Simulation summary

Task: estimate the HSE06 ΔSCF on r²SCAN geometries result for a Zn atom (neighbours O at 1.92, 2.03 and 2.06 Å; H at 1.66 Å; nearest metal Ga at 2.94 Å; 1.66 Å from the defect) at an O vacancy holding one H (charge +1; as H on metal; the missing O was bonded to 1 Ga and 2 Zn; nearest metals Ga at 1.7 Å, Zn at 2.0 Å, Ga at 3.0 Å, Zn at 3.1 Å and Ga at 3.7 Å) in amorphous InGaZnO4 with a low mass density of 5.53 g cm⁻³ (remark: not checked against measurements; a learned potential made the glass; without the cell's charged background, about 0.2 eV higher per unit of positive charge).
Answer: core-level Zn 2p binding-energy shift (relative to its element's mean in the defect-free film) 0.83 eV